Computed values

When N-decorated asymmetric Σ75 (3 -4 0)/(2 -11 10) GB (52.2°) in fcc Rh (lowest-energy configuration found, 3.69 solute atoms/nm²) is calculated with DFT (PBEsol) (remark: not checked against measurements; the solute changed the boundary's structure; a lower structure may exist), the segregation energy from its most stable site in bulk Rh (negative if bound) (mean per solute atom) is -1.25 eV.